## bare Mo(110), surface Mo atom (bonded to H and 10 Mo, and to B of the adsorbate; 0.1 Å above the adsorbate-free surface's top heavy atom; one of 3 alike) beside the adsorbed product of the step BH3 → BH2* + H*, coverage 0.89 per nm²
r2SCAN on r2SCAN+rVV10 geometries results
remark: the product may have lower forms
Bader charge of Mo (ground state): 0.18 e
Bader charge of Mo (with the core hole, counting its charge): -0.29 e